Computed values

CuFe4AlTe8 (P-42m); HSE06 (remark: not the ground state); calculated band gap: 0.00 eV
HfS₆SnTa (Cm), fixed HfVSnS₆ cell; HSE06+D3(BJ); calculated band gap: 0.00 eV
Y2Sn (P4/nmm); HSE06; calculated band gap: 0.00 eV
Ba₂Sr₂Zn (I4/mmm), +2.25% strain along [100], no Poisson relaxation; OFR2; calculated band gap: 0.00 eV
AuGaSeTe (R3m); r2SCAN+D3(BJ); calculated band gap: 0.00 eV
Sb2AsTe (P2/m), P2/m order with 67% unlike pairs; HSE06; calculated band gap: 0.00 eV
CsLiO₂ (C2/c); GW (G0W0 from r2SCAN) (remark: doubtful: the k-points may have missed a band edge, or a crossing of bands); calculated band gap: 5.10 eV
Au₂CeGa₂ (I4/mmm); r2SCAN; calculated band gap: 0.00 eV
C₅H₇N₃O₃ (P2₁/c), under 4 GPa pressure; r2SCAN+rVV10; calculated band gap: 1.98 eV
C₄CoLiO₄ (P4̄3m), under 8 GPa pressure; PBEsol; calculated band gap: 4.25 eV
hexagonal gadolinia, biaxially strained by +1.5% in the (101̄0) plane; DD-r2SCANH (remark: doubtful: the k-points may have missed a band edge, or a crossing of bands); calculated band gap: 6.10 eV [expt.: unstrained Gd2O3 (cubic, Ia-3): band gap = 5.4 eV]
Au₂CrPt₉ (P4/mmm); HSE06; calculated band gap: 0.00 eV
Cd₃Mg₃S₄Se₂ (P3m1), fixed Mg₃Zn₃S₄Se₂ cell; r2SCAN0; calculated band gap: 3.70 eV
MoO₁₂W₃ (Pmm2), (010) biaxial strain, ε∥ = +1%, ε⊥ = 0; HSE06@PBE; calculated band gap: 1.98 eV
Nb₅V₂ (I4/mmm); vdW-DF-cx; calculated band gap: 0.00 eV
Al₂AsP (Pmn2₁), +1.2% [010] uniaxial strain; HSE06; calculated band gap: 2.24 eV